With HSE06, we obtain for a neutral W-on-vanadium antisite defect in VW2MoSi8 (space group P4/mmm) (pure-element reservoirs, 48-atom supercell) (remark: doubtful: it includes the strain energy of another functional's geometry) a ΔEf of 0.21 eV.